Simulation summary

1. α-GeSe (Pnma), sheet, 1 layer: rev-vdW-DF2 (remark: doubtful) cleavage energy 0.47 J m⁻²
2. Re3Te2Se2Br (P-1), sheet, 1 layer: PET-OMat-S+D3(BJ) (machine-learned potential) cleavage energy 0.37 J m⁻²
3. TiSnS2Se2 (Cm), sheet, 3 layers: LDA (remark: doubtful: it includes the strain energy of another functional's geometry) cleavage energy 0.17 J m⁻²
4. ZrSSe (P3m1, #156), two-dimensional (2D) nanosheet, 2L: PBE+D3(BJ) cleavage energy 0.44 J m⁻²
5. 4Hb-TaSe2 (P63/mmc), sheet, 2 layers: PBE+D3(BJ) cleavage energy 0.64 J m⁻²
6. orthorhombic plumbous oxide, two-dimensional (2D) nanosheet, 1-layer slab: rVV10 cleavage energy 0.42 J m⁻²
7. SnPtS2Se2 (P2/m), sheet, 1 layer: r²SCAN+rVV10 cleavage energy 0.29 J m⁻²
8. BiTaS4 (Cm, #8), two-dimensional (2D) nanosheet, 1-layer slab: PBE+D3(BJ) cleavage energy 0.41 J m⁻²
9. NiPS4 (C2/m, #12), two-dimensional (2D) nanosheet, 1-layer slab: rVV10 cleavage energy 0.38 J m⁻²
10. BiSbTe3 (Cm, #8), two-dimensional (2D) nanosheet, 2L: PBE+D3(BJ) cleavage energy 0.46 J m⁻²
11. beta-gallium monoselenide, two-dimensional (2D) nanosheet, 1-layer slab: LDA cleavage energy 0.14 J m⁻²
12. ScBiSb2Se3Te3 (Pm, #6), two-dimensional (2D) nanosheet, 2L: PET-MAD-S 1.6+D3(BJ) (machine-learned potential) cleavage energy 0.34 J m⁻²